r²SCAN on HSE06 geometries predicts that a vacancy–Zn defect pair (VO–ZnSn) in rutile tin dioxide (charge +1, spin 1/2, about Cs symmetry, nucleus: Sn with 5 O at 1.95 to 2.04 Å, 3.93 Å from the atom with the most spin) (remark: the isotropic part lacks core polarization) has an isotropic component of the tin-119 hyperfine tensor of 14.1 MHz and an anisotropic ¹¹⁹Sn hyperfine coupling constant b (A∥ = a + 2b) of -0.25 MHz.